Calculated properties

rev-vdW-DF2//r2SCAN+rVV10 run on Si(100)(2×1)-F, one F atop each dimer atom, etch step (*Si)2(*SiF)Si• + CF4(g) → (*Si)2(*SiF)SiF + CF3(g) (the dangling bond taking F from CF4), in-plane supercell area: 1.18 nm2 (remark: not checked against measurements) finished: adsorption energy of the unreacted molecule (negative = exothermic) = -0.18 eV, energy of the separated products relative to the separated reactants = -0.15 eV, energy of the adsorbed product state with respect to the separated reactants = -0.34 eV, reaction energy of the product desorption step = 0.18 eV